Simulation summary

| compound | system | functional | remark | shortest W-Al distance from the solute [Å] | shortest W-Cu distance from the solute [Å] | shortest W-Ti distance from the solute [Å] | Bader charge of the W solute [e] | Hirshfeld magnetic moment of the W solute [μB] | Voronoi volume of the W solute [Å³] |
|---|---|---|---|---|---|---|---|---|---|
| W substituted at Cu sites of the θ-CuAl2(001)/TiN(001) coincidence interface, Al-terminated on the θ-CuAl2 side | preferred site, area per solute 0.72 nm², surface cell ratio 1:4, relative rotation 0°, residual TiN strain 0.3% / 0.3% | DFT (r2SCAN) | an idealized interface, with no sites tried inside the TiN | 2.51 | 2.56 | 3.35 | -4.43 | 0.00 | 13.6 |